DFT results

PtZrSe3Te (space group Pm), -1.5% uniaxial strain along [001] by rev-vdW-DF2 -> electronic density of states near the Fermi level (within about 0.2 eV) 0.210 states/eV per atom, strain energy 1.309 meV/atom, longitudinal stress in uniaxial tension (+) or compression (−) -1.159 GPa